| compound | space group | system | functional | lowest of the three principal plasma energies [eV] | width of the transparency window above the lowest plasmon [eV] | spectral reflectance at 633 nm [%] | −ε1/ε2 at 633 nm | lightness in CIE L*a*b* colour space | a* (CIE 1976 L*a*b*) |
|---|---|---|---|---|---|---|---|---|---|
| Ba3Ca2Au2Te2 | R-3m | wavelength: 633, thickness: 10 | PBEsol | 1.11 | 0.00 | 41 | 0.54 | 50 | 25 |